DFT results

We ran r2SCAN meta-GGA on nitrogen substituting for oxygen near the interface of amorphous Al2O3 on amorphous InGaZnO4 (d = 2.6 Å from interface 2 into a-Al2O3, local coordination 2 × Al) (remark: one site in one model; one charge is only metastable; the same calculation in HSE06 missed its lab check) and found that its (0/-1) charge transition level above the VBM of amorphous InGaZnO4 is 1.84 eV. When N-decorated O vacancy near the interface of amorphous SiO2 on amorphous InGaZnO4 (1.3 Å from interface 1 on the amorphous InGaZnO4 side) is calculated with TASK (remark: one site in one model; a metastable level in HSE06; the passivant doesn't stay bonded at the defect; includes a wider rearrangement of the stack; an unsure charge correction; the same calculation in HSE06 missed its lab check), the (+4/+3) charge transition level above the VBM of amorphous InGaZnO4 is 1.46 eV. We ran TASK on indium substituting for hafnium near the interface of amorphous HfO2 on amorphous InGaZnO4 (d = 1.5 Å from interface 1 into a-HfO2, local coordination 6 × O) (remark: one site in one model; one charge is only metastable; the same calculation in HSE06 missed its lab check) and found that its (0/-1) charge transition level above the VBM of amorphous InGaZnO4 is -0.14 eV.